DFT results

crystal, space group, case, method, density of states within about 0.2 eV of the Fermi level [states/eV per atom], mean Fermi velocity [10⁵ m/s]
1T-niobium ditelluride, "P-3m1, #164", [11-20] axis strained uniaxially by -2.4%, DFT (LDA), 0.681, 4.334